compound	symmetry	theory	remark	result
Fe2PdPt3Ni2	Pmmm	optB88-vdW	doubtful: it includes the strain energy of another functional's geometry	heat of formation -0.14 eV atom⁻¹
NaLa4CoO8	No. 65	PBE+U	-	maximum atom-resolved spin moment 1.830 μB